Computed values

formula  space group  system  method  remark  substitution energy E_sub [eV]
hP12-WB2  P63/mmc  Ga substituting for W, 1 in 16  optB86b-vdW  doubtful: it includes the strain energy of another functional's geometry  3.03
wurtzite-derived ZnSiN₂  -  sulfur atom occupying a nitrogen lattice site (SN) (site 2 of 2), 1/16 substitution  r2SCAN  doubtful  4.02
Y₃SbO₇  Cmcm  hafnium atom occupying an yttrium lattice site (HfY) (8-fold site), 1/12 substitution  r²SCAN+rVV10  -  2.57
zircon (ZrSiO₄)  -  zinc atom occupying a zirconium lattice site (ZnZr), 1/6 substitution  r2SCAN  -  12.27
Ba5Pd2Sn  Fmmm  K substituting for Ba (site 3 of 3), 1 in 20  LDA  doubtful: it includes the strain energy of another functional's geometry  0.67
Nb3Au2  I4/mmm  Pt substituting for Au, 1 in 10  SevenNet-0 (machine-learned potential)  -  -0.58
HfSnS3Se  P-1  Br substituting for Se, 1 in 4  SevenNet-l3i5+D3(BJ) (machine-learned potential)  -  -0.70
MgZr₉In₂  P4/mmm  calcium atom occupying a magnesium lattice site (CaMg), 1/4 substitution  HSE06  -  1.82
MgAg2SnSe4  I-42m  Pb substituting for Ag, 1 in 10  r2SCAN  -  0.53
TiNb₈  I4/mmm  tantalum atom occupying a niobium lattice site (TaNb) (next to 6 Nb and 2 Ti), 1/24 substitution  r2SCAN  -  0.01
NbAs  I4₁md  cadmium atom occupying a niobium lattice site (CdNb), 1/18 substitution  HSE06  doubtful  3.89
YPtSi  Pnma  hafnium atom occupying an yttrium lattice site (HfY), 1/8 substitution  r²SCAN+SOC  doubtful: it includes the strain energy of another functional's geometry  0.75